TaW7 in Im-3m by Eliashberg theory (on r2SCAN's linear response, with PBEsol's spin-orbit correction) → γ (r2SCAN, with SOC correction if any) 7.67 mJ/(mol K²), superconducting transition temperature from anisotropic Eliashberg theory in r2SCAN, including any correction for spin-orbit coupling 0.0 K, EPC constant λ 0.20, Tc (isotropic Migdal–Eliashberg) 0.0 K, electron–phonon coupling constant times mean square phonon energy (r2SCAN, including any spin–orbit correction) 82 meV², logarithmic moment ω_log of the Eliashberg spectral function at the r2SCAN level, after any spin-orbit correction 18.9 meV
Pd2Ag11Zn7 in P4/mmm by PBEsol → elastic shear modulus 33 GPa, Young's modulus 92 GPa
MgCd2ZnSb4 in Pc by HSE06 → theoretical direct band gap 0.73 eV
(2-1-12)-oriented TlIn5P6 surface in P31m by r2SCAN+rVV10 (remark: may be polar) → specific surface energy 0.93 J/m²
ZnGe2Se in R3m, temperature: 300, grain: 20 by Boltzmann equation in PET-MAD, on a structure that the potential relaxed and DFT didn't → orientationally averaged lattice thermal conductivity κ_lat with grain-boundary scattering (d = 20 nm, T = 300 K, ML potential, BTE) 4.32 W/mK
SnO2 in Pnma by r2SCAN → formation energy -1.77 eV per atom; vs experiment: SnO2 (tetragonal, P42/mnm): formation enthalpy -580.7 kJ/mol (298 K)
chalcopyrite CuBSe2 in I-42d, temperature: 900, bands: hse06, carriers: electrons, doping: 19 by r2SCAN's bands fitted to HSE06's (with spin-orbit coupling) → electronic band gap used (HSE06 hybrid functional, spin-orbit effects included) 2.35 eV
AlSiS3 in R-3 by r2SCAN+rVV10 → net magnetization 0.00 Bohr magnetons per atom
Sc8Sb7Te in Fm-3m by r2SCAN+rVV10 → elastic shear modulus 44 GPa, Young's modulus 109 GPa
ZrTaMn2Ni4Sb4 in I-4 by phonons alone in PBEsol, with the spins held in order, at 300 K → intrinsic (phonon-limited) resistivity ρ at 300 K 48.92 μΩ-cm, phonon-limited electron mean free path at 300 K 8.0 nm
chalcopyrite AgInS2 by Meep, on r2SCAN+rVV10 with the gap of HSE06 → wire-grid polarizer extinction ratio at 193 nm 36.8 dB, wire-grid polarizer transmittance at 193 nm 24 %
(10-10)-oriented hexagonal Ti5Si3 surface by r2SCAN → specific surface energy 2.44 J/m²
Cu15O8 in R-3m by r2SCAN → formation energy -0.48 eV per atom
Ge2Te3 in R-3m by r2SCAN → formation energy 0.01 eV per atom
LaAuO2 in R-3m by r2SCAN → average volume per atom 19.4 Å3/atom
CuPd3O4 in Pnnm by r2SCAN+U → B0 176 GPa